DFT results

compound & symmetry & theory & remark & result \\
\hline
hexagonal AuSn(10-11)/cubic copper(110) interface, lattice match 4 & - & r2SCAN+rVV10 & - & work of separation 2.34 J/m^2; d_min (film–substrate) 2.51 Å; Φ(AuSn) − Φ(Cu) 0.0969 eV \\
Fe3 Ni12 Zn1(114) slab & P4/mmm, tetragonal & r2SCAN & - & surface energy σ 2.20 J/m^2 \\
film of tetragonal bismuth oxyfluoride (001) on cubic lead sulfide (100) & - & r2SCAN+rVV10 with HSE06 band edges & - & valence band step from PbS to BiOF -3.23 eV; conduction band step from PbS to BiOF 0.533 eV \\
cubic titanium nitride (100)/cubic RbHgF₃(100) interface & - & r2SCAN+rVV10 & this method failed a lab check: work of separation & work of separation 3.24 J/m^2 \\
Fm-3m Al(100) on I4/mcm Ir3Si(001), fit 2 & - & r2SCAN+rVV10 & - & work of separation 5.39 J/m^2; d_min (film–substrate) 2.42 Å; Φ(Al) − Φ(Ir₃Si) -1.00 eV \\
film of cubic copper(I) bromide (111)B on rhombohedral alumina(0001), lattice match 2 & - & r2SCAN+rVV10 with HSE06 band edges & - & valence band step from Al₂O₃ to CuBr 2.14 eV; conduction band step from Al₂O₃ to CuBr -3.87 eV \\
tetragonal zirconia(001)/cubic magnesium oxide (100) interface & - & r2SCAN+rVV10 & - & work of separation 0.917 J/m^2; d_min (film–substrate) 2.01 Å; interface dipole 1.05 eV \\
film of cubic hafnium oxide (111) on cubic lead selenide (100) & - & r2SCAN+rVV10 with HSE06 band edges & - & valence band step from PbSe to HfO₂ -2.88 eV; conduction band step from PbSe to HfO₂ 2.24 eV \\
P21/c XeF4(10-2) on P63/mmc MoS2(0001) & - & r2SCAN+rVV10 & - & work of separation 0.162 J/m^2; d_min (film–substrate) 2.98 Å; interface dipole 0.141 eV \\
trigonal zirconium disulfide (0001)/cubic silicon(100) interface, lattice match 2 & - & r2SCAN+rVV10 & - & work of separation 0.707 J/m^2; d_min (film–substrate) 2.21 Å; interface dipole 0.530 eV \\
Pmn21 AgCu2PS4(110) on P42/mnm SnO2(100) & - & r2SCAN+rVV10 with HSE06 band edges & - & valence band step from SnO₂ to AgCu₂PS₄ 2.75 eV; conduction band step from SnO₂ to AgCu₂PS₄ 2.39 eV \\
film of rhombohedral Bi₂Te₂Se(0001) on monoclinic BaO₂H₂(001) & - & r2SCAN+rVV10 with HSE06 band edges & - & valence band step from BaO₂H₂ to Bi₂Te₂Se 0.560 eV; conduction band step from BaO₂H₂ to Bi₂Te₂Se -5.62 eV \\
Nb(110) on Zr-ended SrZrO3(101) (orthorhombic perovskite structure) & - & r2SCAN+rVV10 with HSE06 band edges & - & Schottky barrier height for electrons 1.38 eV \\
cubic copper(111)/tetragonal silver aluminum sulfide (101) interface & - & r2SCAN+rVV10 & - & d_min (film–substrate) 2.29 Å; interface dipole 0.150 eV \\
orthorhombic chromium monoboride (021)/hexagonal molybdenum disulfide (0001) interface & - & r2SCAN+rVV10 & this method failed a lab check: work of separation & work of separation 2.24 J/m^2 \\
cubic rhodium silicide (100)/cubic TiW(100) [bcc (100)] interface & - & r2SCAN+rVV10 & - & work of separation 4.42 J/m^2; d_min (film–substrate) 2.47 Å; Φ(RhSi) − Φ(TiW) 0.785 eV \\
tetragonal indium(110)/monoclinic Nb₂Se(100) interface, lattice match 4 & - & r2SCAN+rVV10 & - & work of separation 1.37 J/m^2; d_min (film–substrate) 2.90 Å; Φ(In) − Φ(Nb₂Se) 0.0350 eV \\
I4/mmm Bi2O2Te(103) on R-3m Ca2AsI(0001) & - & r2SCAN+rVV10 & - & work of separation 0.204 J/m^2; d_min (film–substrate) 3.32 Å; interface dipole 0.300 eV \\
tetragonal cadmium germanium arsenide (100)/cubic zinc gallate (100) interface & - & r2SCAN+rVV10 & - & d_min (film–substrate) 1.81 Å; interface dipole -1.02 eV \\
film of trigonal hafnium disulfide (0001) on monoclinic lutetium pyrosilicate (010) & - & r2SCAN+rVV10 with HSE06 band edges & - & valence band step from Lu₂Si₂O₇ to HfS₂ -0.268 eV; conduction band step from Lu₂Si₂O₇ to HfS₂ -5.15 eV \\
cubic platinum(111)/hexagonal potassium antimonide (0001) interface & - & r2SCAN+rVV10 & this method failed a lab check: work of separation & work of separation 1.42 J/m^2 \\
cubic silver(100)/tetragonal BaHfN₂(001) & - & r2SCAN+rVV10 with HSE06 band edges & this method failed a lab check: a barrier's change between two metals on one substrate & Schottky barrier height for electrons 1.06 eV; Schottky barrier height for holes 1.08 eV \\
cubic iron(110)/cubic cadmium telluride (110) interface, lattice match 2 & - & r2SCAN+rVV10 & this method failed a lab check: work of separation & work of separation 1.56 J/m^2 \\
orthorhombic Ag₃Sn(001)/cubic lanthanum monoselenide (100) interface & - & r2SCAN+rVV10 & - & work of separation 1.38 J/m^2; d_min (film–substrate) 3.19 Å; Φ(Ag₃Sn) − Φ(LaSe) 2.16 eV \\
film of monoclinic XeF₃(010) on monoclinic tantalum oxynitride (11-1) & - & r2SCAN+rVV10 with HSE06 band edges & - & valence band step from TaON to XeF₃ -1.69 eV; conduction band step from TaON to XeF₃ -0.531 eV \\
PdCoO2 on Si(111) & - & r2SCAN with HSE06 band edges & this method failed a lab check: a barrier's change between two contacts on one III–V crystal; this method failed a lab check: a barrier's change between two nitrides or other such compounds on Si or Ge & Schottky barrier height for electrons -0.0530 eV; Schottky barrier height for holes 1.17 eV \\
cubic iron(111)/monoclinic BaO₂H₂(001) interface & - & r2SCAN+rVV10 & this method failed a lab check: work of separation & work of separation 1.36 J/m^2 \\
P4/mmm TiAlN2(001) [rock salt (100)] on Pnma Sr3GeO(010) & - & r2SCAN+rVV10 with HSE06 band edges & this method failed a lab check: a barrier's change between two metals on one substrate & Schottky barrier height for electrons 0.705 eV; Schottky barrier height for holes -0.0479 eV \\
orthorhombic nickel diantimonide (101)/monoclinic arsenic triselenide (010) interface & - & r2SCAN+rVV10 & this method failed a lab check: work of separation & work of separation 0.416 J/m^2 \\
Be3 Te4 Zn1 & I-42m, tetragonal & HSE06 & - & computed minimum direct energy gap 2.75 eV \\
P42/mnm TiO2(110) on P42/mnm GeO2(100), fit 3 & - & r2SCAN+rVV10 with HSE06 band edges & - & valence band step from GeO₂ to TiO₂ 0.654 eV; conduction band step from GeO₂ to TiO₂ 0.279 eV \\
orthorhombic iron carbide (010)/rhombohedral boron suboxide (10-11) interface & - & r2SCAN+rVV10 & this method failed a lab check: work of separation & work of separation 3.98 J/m^2 \\